Simulation summary

rearranged form of amorphous Al2O3 with OH, after replacing 3.6 OH per nm² by F, reaction OH(surface) + 1/2 F2(g) → F(surface) + 1/2 O2(g) + 1/2 H2(g), 1.11 nm² cell | r2SCAN+rVV10 (remark: not checked against measurements; a rebuilt layer, which a real surface needn't reach; one patch of a glass that a learned potential made) | ΔE$_{r}$ averaged over coverage from 0 to this value -0.86 eV
free-standing ZrO$_{2}$ slab (parent phase: tetragonal P42/nmc, orientation: (101), cation layers: 5), indices based on a 3.6 × 3.6 × 5.2 Å unit cell, F substituted for 4 O per 45 Å² on each face, 2 F per O removed | one-shot HSE06 on r2SCAN+rVV10 orbitals and geometries (remark: not checked against measurements; it may have no barrier to the lower form; only metastable; the k-mesh can miss a band edge) | electron affinity measured from the bulk E$_{C}$ to the mean of the two surface vacuum levels 3.12 eV
bare Mo(110) surface, CF3COOH adsorbed, A = 1.12 nm², P = 10 Pa | transition-state theory on optB88-vdW//r2SCAN+rVV10 (remark: not checked against measurements) | base-10 logarithm of the equilibrium fractional coverage of the intact adsorbate at 250 °C, without reactions 0.0
a-MoO$_{3}$ surface (4.1 OH nm⁻²) representing the native oxide of molybdenum, HfCl4 adsorbed on a full inhibitor layer of butanethiol (bound by BuSH + OH* → C4H9S* + H2O; 4.1 per nm²), A = 1.46 nm² per cell | HSE06-D3(BJ)//r2SCAN+rVV10 (remark: not checked against measurements; includes a rearrangement of the surface; one patch of a glass that a learned potential made) | energy of molecular adsorption, with negative values meaning bound -0.43 eV
amorphous HfO2 between TaN(001) electrodes, Ta atom (bonded to 6 N at 2.15 to 2.27 Å and 1 Ta at 2.85 Å; 4.3 Å into the electrode from the electrode's outer plane) in a stack | PBEsol ΔSCF on r2SCAN geometries (remark: atoms' shifts narrowly missed their lab check; one small model of the interface) | Ta 4f BE shift vs. TaF$_{5}$(g) (solid from E$_{F}$, gas from E$_{vac}$) -11.36 eV | relative Ta 4f binding energy (mean line inside the electrode set to zero) -0.03 eV | initial-state component of the tantalum 4f chemical shift from the mean peak position inside the electrode -0.02 eV | final-state relaxation contribution to the Ta 4f binding-energy shift with respect to the average line inside the electrode -0.01 eV
4H-SiC (space group P6$_{3}$mc), pair made of a vacancy on the Si sublattice and a N dopant on a C site, 4H polytype, charge -1, spin 1, on the hexagonal site of C and the quasi-cubic site of Si, about Cs symmetry, nucleus: C with 3 Si at 1.82 to 1.83 Å, 3.31 Å from the atom with the most spin | r2SCAN on HSE06 geometries (remark: in a test radical the isotropic part was over 25% off the all-electron value) | carbon-13 contact hyperfine coupling 79.9 MHz | ¹³C anisotropic hyperfine parameter b (A∥ = a + 2b) 21.3 MHz
single Rh adatom at a B-type step on Rh(111) with 50% Zn in the edge row, at every other site | PBEsol (remark: the adatom is metastable, as it's lower once it enters or rearranges the surface; the added element's arrangement is assumed) | adsorption energy difference between the foot of the step and the terrace (step minus terrace, negative if the step is favored) -0.934 eV
c-Si, interstitial Nb atom, charge +1, spin 1, about C3v symmetry, nucleus: Si with 4 Si at 2.34 to 2.46 Å and 1 Nb at 2.81 Å, 2.81 Å from the atom with the most spin, mean of 3 alike | r2SCAN on HSE06 geometries (remark: sensitive to the k-mesh) | integrated spin magnetization in the atom's Voronoi volume 0.055 electrons
amorphous phase of InGaZnO$_{4}$ (3 K/ps quench), O atom (bonded to 3 Ga; 2.78 Å from the defect) at interstitial H (charge -1; as a hydroxyl; nearest metals Ga at 2.4 Å, Ga at 2.5 Å, Zn at 2.5 Å, Ga at 2.6 Å and In at 2.7 Å) | LAK on r2SCAN geometries (remark: such values missed their lab check; a learned potential made the glass; metals trap two of the electrons, and in HSE06 such forms are almost never as stable as charge +1; includes a lasting rearrangement of the glass) | ¹⁷O quadrupole coupling C_Q (eQV_zz/h) 5.97 MHz
AlN(0001) 2×2 (N adatoms, H-covered), reaction Ga(CH3)3(g) + H* → Ga(CH3)2* + CH4(g) (exchange with a surface group; the molecule's C atom bonds to the surface group's H atom, and the rest of the molecule stays on the surface) at a surface N adatom, A = 1.00 nm² per surface cell | rev-vdW-DF2//r2SCAN+rVV10 (remark: not checked against measurements; a higher saddle may lie on the way) | E$_{a}$ from the adsorbed state 1.48 eV | transition state energy with respect to the isolated reactants 0.59 eV | reverse activation barrier measured from the adsorbed final state 1.69 eV
bare Cu(111), surface Cu atom (bonded to 9 Cu, and to N of the adsorbate; 0.1 Å above the adsorbate-free surface's top heavy atom; one of 2 alike) beside intact adsorbed Me2NNH2, coverage 1.14 per nm² | RPBE ΔSCF on r2SCAN+rVV10 geometries (remark: its lab check passed, but had no case like this) | Fermi-referenced Cu 2p3/2 XPS binding energy calibrated to a single measured peak 932.50 eV | binding energy offset of the copper 2p3/2 photoemission peak from the substrate's own peak -0.31 eV
Cl-for-O substitution in amorphous In-Ga oxide with 1 In to every 1 Ga, average over sites | r²SCAN (remark: a learned potential made the glass; not checked against measurements; some of its traps are shallow in r2SCAN, and may ionise in a larger cell) | (1-/1+) CTL below the CBM -0.92 eV